La3AsS3 (Pnma)
functional: HSE06
computed Eg^dir: 0.91 eV